| Crystal | Space group | Method | Shortest Mo–X distance (X in the first shell) [Å] | Maximum first-shell Mo–neighbour separation r_max [Å] |
|---|---|---|---|---|
| Ti2Mo2C3 | C2/m | r²SCAN | 2.092 | 2.163 |